Computed values

Task: estimate the r2SCAN result for Zr6PdIn in Pm-3.
Answer: average DOS within approximately ±0.4 eV of the Fermi level 1.016 states/eV per atom

Task: estimate the DD-PBE0 result for a substitutional indium impurity at the aluminum site (In_Al) in K2H2AlOF5 in Cmcm (1/4 substitution).
Answer: computed largest eigenvalue gap in the neighborhood of the Fermi level 11.20 eV and computed energy separation between the highest filled and lowest empty states 11.20 eV

Task: estimate the r2SCAN result for a substitutional indium impurity at the aluminum site (In_Al) (site 1 of 3) in Ga5Al3As7Sb in Pm (1/6 substitution).
Answer: ΔE_sub 0.59 eV

Task: estimate the r2SCAN result for RhPt8Al2 in C2/m.
Answer: atomic volume 14.8 Å^3/atom

Q: What does r2SCAN give for BaAuNiSn2 in P4/nmm (remark: doubtful)?
A: The average DOS within approximately ±0.2 eV of the Fermi level is 0.465 states/eV per atom.

Q: What does LDA give for a substitutional tin impurity at the aluminum site (Sn_Al) (site 4 of 6) in ordered Ga0.25Al0.75As in R3m (1/18 substitution)?
A: The computed largest eigenvalue gap in the neighborhood of the Fermi level is 0.826 eV and the computed energy separation between the highest filled and lowest empty states is 0.000 eV.
Experiment gives undoped Ga0.25Al0.75As (alloy, F-43m) a band gap of 2.0 eV (300 K, indirect, Schottky barrier photoresponse).

Q: What does HSE12 give for LuIrSn in P-62m?
A: The average DOS within approximately ±0.2 eV of the Fermi level is 0.414 states/eV per atom.

Q: What does r2SCAN give for Sr2HfZrSb4 in P2/m?
A: The cell parameter a is 7.443 Å, the b-axis length is 4.296 Å, the lattice parameter c is 7.970 Å, the crystal density is 6.391 g/cm³, the average distance from each atom to its closest neighbor is 3.037 Å and the mean nearest-neighbour (NN) distance of strontium for a coordination number of 6 is 3.301 Å.

Q: What does r2SCAN give for Rb2K2Mg4BiSb3 in I4mm?
A: The θ_D^el is 199.7 K.

Task: estimate the N12 result for a substitutional hafnium impurity at the zirconium site (Hf_Zr) in Sc2ZrS3 in P6_3/mmc (1/6 substitution) (remark: doubtful: it includes the strain energy of another functional's geometry).
Answer: ΔE_sub 0.40 eV

Q: What does HSE06 give for In4AlPSb4 in I-4m2?
A: The computed band gap is 0.63 eV.

Q: What does PET-OMat-S (machine-learned potential) give for a substitutional iodine impurity at the tellurium site (I_Te) in Ag2CdSnTe4 in I-42m (1/16 substitution)?
A: The ΔE_sub is -0.06 eV.

Task: estimate the PBEsol result for VPt8 in I4/mmm.
Answer: formation energy from the elements -0.29 eV/atom

Task: estimate the r2SCAN result for Au substituting for Fe in rhombohedral BiFeO3 in R3c (1 in 8).
Answer: ΔE_sub 5.23 eV

Q: What does r2SCAN give for the TiCu3 (10-10) surface in P6_3/mmc (film 9.2 angstroms in thickness)?
A: The surface energy per unit area is 1.64 J m⁻².

Task: estimate the SevenNet-0 (machine-learned potential) result for KAu2AsO4 in I-42m.
Answer: atomic volume 16.3 Å^3/atom